DFT results

EAM (force field) run on tetragonal Ni₈Ag (I4/mmm) finished: mean atomic volume = 11.7 A^3/atom
DFT-r2SCAN run on trigonal Ag₃In₂ (P3̄m1) finished: compression modulus = 75 GPa